{"compound": "rhodium metal", "space_group": "Fm-3m, No. 225", "system": "Mn solute atom at the (111) surface, (332) vicinal, no reconstruction, step B (close-packed, triangular microfacet), 12.3 Å terraces, 1 Mn/8.0 Å of step", "method": "RPBE on rescaled PBEsol geometries", "remark": "the same calculation in r2SCAN+rVV10 missed its lab check", "binding energy to the step (from its best terrace site to its best step site, positive if it gathers at steps) [eV]": 0.14, "change in the step energy per length (on moving the Mn from the terrace to the step) [meV/Å]": -17, "log10 of the ratio of its best step site's occupancy to its best terrace site's (dilute Boltzmann estimate at 25 °C)": 2.4, "log10 of the ratio of its best step site's occupancy to its best terrace site's (dilute Boltzmann estimate at 200 °C)": 1.5, "log10 of the ratio of its best step site's occupancy to its best terrace site's (dilute Boltzmann estimate at 400 °C)": 1.1}
{"compound": "molybdenum", "space_group": "Im-3m, No. 229", "system": "adsorbed Br* on the (110) facet, unreconstructed vicinal (5 4 -1) surface, steps along [1-11], terrace width 11.5 Å, one Br atom per 8.1 Å of step length", "method": "DFT-PBEsol", "remark": "the same calculation in r2SCAN+rVV10 missed its lab check", "binding energy to the step (from its best terrace site to its best step site, positive if it gathers at steps) [eV]": 0.21, "change in the step energy per length (on moving the Br from the terrace to the step) [meV/Å]": -25, "log10 of the ratio of its best step site's occupancy to its best terrace site's (dilute Boltzmann estimate at 25 °C)": 3.5, "log10 of the ratio of its best step site's occupancy to its best terrace site's (dilute Boltzmann estimate at 200 °C)": 2.2, "log10 of the ratio of its best step site's occupancy to its best terrace site's (dilute Boltzmann estimate at 400 °C)": 1.5}
{"compound": "Ru", "space_group": "P63/mmc", "system": "adsorbed atomic B on the (0001) surface, unreconstructed, with the A step (close-packed, with a square microfacet), on the vicinal (01-19) surface with terraces 10.5 Å wide on average, between A and B steps in turn, one B per 8.1 Å of step", "method": "RPBE on rescaled PBEsol geometries", "remark": "the same calculation in r2SCAN+rVV10 missed its lab check", "binding energy to the step (from its best terrace site to its best step site, positive if it gathers at steps) [eV]": 0.71, "change in the step energy per length (on moving the B from the terrace to the step) [meV/Å]": -87, "log10 of the ratio of its best step site's occupancy to its best terrace site's (dilute Boltzmann estimate at 25 °C)": 12.1, "log10 of the ratio of its best step site's occupancy to its best terrace site's (dilute Boltzmann estimate at 200 °C)": 7.6, "log10 of the ratio of its best step site's occupancy to its best terrace site's (dilute Boltzmann estimate at 400 °C)": 5.3}
{"compound": "copper", "space_group": "Fm-3m, No. 225", "system": "Au solute atom at the (111) surface, unreconstructed stepped (557) surface with 12.4 Å wide terraces and close-packed A-type steps ({100}-type microfacets), one Au every 7.6 Å along the step direction", "method": "r²SCAN+rVV10 on rescaled PBEsol geometries", "remark": "this method missed its lab check; the binding is too near zero to tell its sign", "binding energy to the step (from its best terrace site to its best step site, positive if it gathers at steps) [eV]": 0.04, "change in the step energy per length (on moving the Au from the terrace to the step) [meV/Å]": -6, "log10 of the ratio of its best step site's occupancy to its best terrace site's (dilute Boltzmann estimate at 25 °C)": 0.7, "log10 of the ratio of its best step site's occupancy to its best terrace site's (dilute Boltzmann estimate at 200 °C)": 0.5, "log10 of the ratio of its best step site's occupancy to its best terrace site's (dilute Boltzmann estimate at 400 °C)": 0.3}